Simulation summary

formula & symmetry & system & theory & remark & net spin moment [μB/atom] \\
\hline
monoclinic Co6Pd & #12 & - & r2SCAN meta-GGA & - & 1.6 \\
orthorhombic Fe3Mn13 & #38 & biaxially strained by -2.4% in the (100) plane & GGA-PBEsol & doubtful & 0.1 \\
orthorhombic Co3GeSi & #63 & biaxially strained by -0.8% in the (001) plane & WC & - & 0.2 \\
monoclinic Bi2FeF8 & #12 & - & GGA-PBEsol & - & 0.4 \\
OsCuC5N6O & I4mm & - & r2SCAN meta-GGA & - & 0.1 \\
NpBr3 & P63/m & - & r²SCAN-L & - & 1.0 \\
hexagonal MnS2 & #186 & up-up-down-down spin configuration & DFT-LDA & - & 0.0 \\
trigonal FeBaS2O8 & #164 & +0.75% strain applied along the [0001] axis & r²SCAN0 & - & 0.3 \\
cubic Tl3Pu & #221 & biaxially strained by +4.5% in the (111) plane & r2SCAN meta-GGA & - & 0.0 \\
rhombohedral Ni3Mn2 & #166 & biaxially strained by -2.4% in the (10-10) plane & SOGGA11 & doubtful & 0.2 \\
Ti3Te4 & C2/m & on the lattice of Ga3Te4 & r2SCAN meta-GGA & - & 0.6 \\
FeO2Br & C2/m & - & GGA-PBEsol & - & 0.0 \\
cubic NpH2 & #225 & biaxially strained by +1.6% in the (001) plane & r2SCAN meta-GGA & not the ground state & 1.2 \\
rhombohedral CrLa2MgO6 & #148 & - & AM05+SOC & - & 0.2 \\
orthorhombic MnRb2Br4 & #69 & - & GGA-PBEsol & - & 0.0 \\
tetragonal Co3CrV4 & #123 & biaxially strained by +1% in the (001) plane & GGA-PBEsol & - & 0.6 \\